Computed values

Q: What does r2SCAN give for the Si_Hf-Vac_Hf complex in monoclinic HfO₂ (C1 geometry, q = -3)?
A: The mean distance from Si to 2 O neighbours (for the defect's Si) is 1.582 Å and the net spin moment is 1 μB.

Q: What does HSE06 at r2SCAN's lattice give for the F_O-Si_Hf complex in ordered Hf₀.₅Zr₀.₅O₂ [Pc, monoclinic] (polar orthorhombic phase, alternating Hf and Zr (001) planes, -1 charge state, 4-fold coordinated O site, C1 symmetry)?
A: The mean distance from Si to 2 O neighbours (for the defect's Si) is 1.768 Å and the bond length F-Hf (at the defect) is 2.121 Å.